DFT results

When hexagonal AlCW2 (P6_3/mmc) (-2.25% biaxial strain in the (10-10) plane, other dimensions held) is calculated with r²SCAN+D3(BJ), the density of states within about 0.2 eV of the Fermi level is 0.593 states/eV per atom, the energy relative to the unstrained cell is 25.44 meV/atom and the mean in-plane stress, positive in tension is -14.89 GPa.
We ran r2SCAN on tetragonal CaLu2NSb (P4/mmm) (on the lattice of CaLa2SbN) and found that its density of states within about 0.2 eV of the Fermi level is 0.878 states/eV per atom, its Drude plasma energy (mean over directions) is 4.749 eV, its Drude plasma energy (in the basal plane) is 4.434 eV, its Drude plasma energy (along c) is 5.324 eV, its resistivity times mean free path, ρλ (mean over directions) is 11.36 10⁻¹⁶ Ω m² and its resistivity times mean free path, ρλ (in the basal plane) is 12.55 10⁻¹⁶ Ω m².
We ran r2SCAN on tetragonal InNTiY2 (P4/mmm) and found that its density of states within about 0.2 eV of the Fermi level is 0.369 states/eV per atom, its spin polarisation near the Fermi level is 9.41 %, its largest spin moment on one atom is 0.957 μB, its Drude plasma energy (mean over directions) is 1.913 eV, its Drude plasma energy (in the basal plane) is 1.733 eV and its Drude plasma energy (along c) is 2.231 eV.
We ran r²SCAN+rVV10 on cubic CuNi4Sc (F-43m) and found that its density of states within about 0.2 eV of the Fermi level is 0.993 states/eV per atom.
When Ti2Os (P-3m1) is calculated with SCAN, the density of states within about 0.2 eV of the Fermi level is 0.492 states/eV per atom, the spin polarisation near the Fermi level is 7.55 % and the largest spin moment on one atom is 1.195 μB.
We ran PBEsol on tetragonal CoCu5 (P4/mmm) (+2.25% uniaxial strain along [001], other dimensions held) and found that its density of states within about 0.2 eV of the Fermi level is 0.591 states/eV per atom, its spin polarisation near the Fermi level is -48.63 %, its largest spin moment on one atom is 1.649 μB, its energy relative to the unstrained cell is 3.910 meV/atom and its uniaxial stress, positive in tension is 4.751 GPa.
We ran WC on orthorhombic Rh5Ti (Cmmm) (at 10 GPa) and found that its density of states within about 0.2 eV of the Fermi level is 1.037 states/eV per atom.
When tetragonal Ag2Al2La (I4/mmm) (-1.5% biaxial strain in the (110) plane) is calculated with LDA, the density of states within about 0.2 eV of the Fermi level is 0.599 states/eV per atom, the energy relative to the unstrained cell is 3.351 meV/atom and the mean in-plane stress, positive in tension is -1.779 GPa.
We ran r2SCAN on tetragonal Pt2Y3Zn (P4/mmm) (on the lattice of Y3Co2Zn) and found that its density of states within about 0.2 eV of the Fermi level is 0.595 states/eV per atom.
We ran LDA (VWN) on tetragonal AuInMg4 (I422) and found that its density of states within about 0.2 eV of the Fermi level is 0.370 states/eV per atom.
We ran WC on orthorhombic Ta5V (Cmmm) (+0.75% biaxial strain in the (010) plane) and found that its density of states within about 0.2 eV of the Fermi level is 1.482 states/eV per atom.
We ran HSE06 on orthorhombic AuInZr (Cmcm) and found that its density of states within about 0.2 eV of the Fermi level is 0.333 states/eV per atom.